- orthorhombic In2ClI (Amm2), +1.5% uniaxial strain along [010], other dimensions held: rev-vdW-DF2 calculated band gap 1.00 eV
- tetragonal MgTiO3 (P4mm): DFT-PBEsol (remark: doubtful: it includes the strain energy of another functional's geometry) formation energy -2.77 eV per atom; vs measured: MgTiO3 (geikielite, rhombohedral, R-3): formation enthalpy = -1573 kJ/mol, or -3.2601 eV/atom (298 K)